GeSe (100) [Pnma] contacted by TbMg (100) [Pm-3m], fit 3 by r2SCAN+rVV10 with HSE06 band edges (remark: this method failed a lab check: a barrier's change between two metals on one substrate; 4f levels left out) -> Ec − EF at the interface 0.197 eV, EF − Ev at the interface 1.13 eV
HfSi/CdS (10-10) by r2SCAN with HSE06 band edges (remark: this method failed a lab check: a barrier's change between two contacts on one III–V crystal; this method failed a lab check: a barrier's change between two nitrides or other such compounds on Si or Ge) -> Ec − EF at the interface -0.00120 eV, EF − Ev at the interface 2.16 eV
KNdTe2 (0001) [R-3m] contacted by HfW2 (111) [Fd-3m] by r2SCAN+rVV10 with HSE06 band edges (remark: this method failed a lab check: a barrier's change between two metals on one substrate; 4f levels left out) -> Ec − EF at the interface 1.72 eV, EF − Ev at the interface -0.135 eV
GaSe (0001) [P63/mmc] contacted by TaC (100) [Fm-3m] by r2SCAN+rVV10 with HSE06 band edges (remark: this method failed a lab check: a barrier's change between two metals on one substrate) -> Ec − EF at the interface 0.137 eV, EF − Ev at the interface 1.66 eV
I41/amd MoB(001) on I-4 ZnIn2Te4(100) by r2SCAN+rVV10 with HSE06 band edges (remark: this method failed a lab check: a barrier's change between two metals on one substrate) -> Ec − EF at the interface 0.718 eV, EF − Ev at the interface 0.728 eV
FeP2 (010) [Pnnm] contacted by Nb3Sn (110) [Pm-3n] by r2SCAN+rVV10 with HSE06 band edges (remark: this method failed a lab check: a barrier's change between two metals on one substrate) -> Ec − EF at the interface 0.330 eV, EF − Ev at the interface 1.28 eV
YAlO3 (001) [Pnma] contacted by Ti3AlC2 (0001) [P63/mmc], fit 2 by r2SCAN+rVV10 with HSE06 band edges (remark: this method failed a lab check: a barrier's change between two metals on one substrate) -> Ec − EF at the interface 2.40 eV, EF − Ev at the interface 4.95 eV
BN (110) [F-43m] contacted by Cr (110) [Im-3m] by r2SCAN+rVV10 with HSE06 band edges (remark: this method failed a lab check: a barrier's change between two metals on one substrate) -> Ec − EF at the interface 2.99 eV, EF − Ev at the interface 2.80 eV